First-principles data

CaTl3(311) surface in Pm-3m, d_slab = 4.3 Å | DFT-r2SCAN | surface energy γ: 0.57 J/m2
MgY2O4 in Imma, Y-site Hf (HfY) (6-fold site), 1 out of 8 | AM05 (remark: doubtful) | total spin moment ms of the cell: 0.149 Bohr magnetons | highest spin moment of any atom: 0.035 Bohr magnetons
BaFe2Se4(101) surface in I4/m, d_slab = 4.3 Å | TASK (remark: not the ground state; doubtful) | density of states within about 0.2 eV of the Fermi energy: 0.809 states/eV per atom
Y5ZrN6(010) surface in C2/m, d_slab = 15.3 Å | TASK | density of states within about 0.2 eV of the Fermi energy: 0.181 states/eV per atom